{"formula": "HfTi2N3", "sg": "#71", "xc": "SevenNet-l3i5 (machine-learned potential)", "atomic volume [Å³ per atom]": 10}
{"formula": "InGa2Al2Sb5", "sg": "R3m", "case": "(11-20) surface, 8.9 Å film", "xc": "MACE-MPA-0+D3(BJ) (machine-learned potential)", "surface energy per unit area [J/m²]": 0.6}
{"formula": "Fe2CoNi(100)", "sg": "#44", "case": "3.7 Å film", "xc": "DFT-r2SCAN", "DOS near EF (about ±0.2 eV) [states/eV per atom]": 0.670, "DOS spin polarization near EF [%]": -68.28, "largest on-site spin moment [μ_B]": 3.143}
{"formula": "Ti5Ni2PdSi8", "sg": "#6", "xc": "DFT-PBE", "computed band gap Eg [eV]": 0.0}
{"formula": "Mn2ZnAl(110)", "sg": "#123", "case": "3.8 Å film", "xc": "DFT-PBE", "remark": "doubtful: it includes the strain energy of another functional's geometry", "surface energy per unit area [J/m²]": 1.9}
{"formula": "Mg6S2Se3Te", "sg": "#156", "case": "neutral magnesium vacancy (V_Mg) (next to 3 Se and 1 Te), 48-atom cell", "xc": "LAK", "remark": "doubtful: the moment doesn't fit the electron count, so bands are partly filled on this k-mesh", "total magnetic moment per cell [μ_B]": 1.556, "largest on-site spin moment [μ_B]": 0.233}
{"formula": "ordered Ge0.875Si0.125", "sg": "#146", "case": "boron incorporated on the silicon sublattice (B_Si), 1 in 4", "xc": "PET-OMAD-S (machine-learned potential)", "ΔE_sub [eV]": 0.7}
{"formula": "CrSiTe3", "sg": "#148", "case": "iodine incorporated on the tellurium sublattice (I_Te), 1 in 18", "xc": "rev-vdW-DF2+U", "largest on-site spin moment [μ_B]": 3.751}